Calculated properties

| crystal | system | method | remark | result |
|---|---|---|---|---|
| a free-standing (001) film of 6 cation layers cut from monoclinic (P21/c) Hf0.5Zr0.5O2 | Hf and Zr in alternate planes, 2×1 cell, bare, doped with 1 Zn for Hf and 1 O vacancy per 53 Å² cell, dopants in the outermost cation layer at the face with the lower vacuum level before doping | r²SCAN+rVV10 | not checked against measurements | solution energy (taking up wurtzite ZnO and giving off monoclinic HfO2) -0.281 eV per Zn; change on doping in the vacuum-level step (face with the higher vacuum level before doping minus face with the lower vacuum level before doping) 0.04 eV |
| free-standing rock-salt (Fm-3m) MgO(100) slab with 7 cation layers | 3×3 cell, bare, 1 Zn_Mg per 79 Å² cell, dopants in the second cation layer | PBEsol on r²SCAN+rVV10 geometries | not checked against measurements | solution energy (taking up wurtzite ZnO and giving off rock-salt MgO) 0.146 eV per Zn; change on doping in the vacuum-level step (face near the dopants minus far face) 0.01 eV |